Crystal & Symmetry & Case & Theory & Remark & Surface energy [J/m2] \\
\hline
Ni6Si2B & P-62m & (11-20) surface, no spin & r²SCAN & - & 2.38 \\
Sr6Ge5N2 & Pmmn & (021) surface & r2SCAN+rVV10 & - & 0.85 \\
Bi₂Nb₃Te₅ & R3m & (10-11) surface plane & r2SCAN+rVV10 & may be polar & 0.94 \\
MgB₇ & Imma & (011) surface plane & r²SCAN & - & 2.78 \\
Ti3Mo4C7 & R3 & (12-32) surface & r²SCAN & - & 1.37 \\
Sc4S3 & Cmmm & (010) surface & r²SCAN & - & 0.78 \\
Cs2Te2S & Cc & (130) surface & r2SCAN+rVV10 & - & 0.28 \\
Pd₃PtHg₄ & I4/mmm & (110) surface plane & r²SCAN & - & 0.90 \\
Hf₄GaSnC₂ & P-6m2 & (0001) surface plane & PBEsol & - & 2.03 \\
KAu₃SnSi₂Te₆ & R3 & (02-21) surface plane & r2SCAN+rVV10 & - & 0.31 \\
Mg₅Zn₃Se₁₆ & R-3 & (2-1-16) surface plane & r²SCAN & - & 0.50 \\
TiBeB & P6₃/mmc & (0001) surface plane & r²SCAN & - & 2.62 \\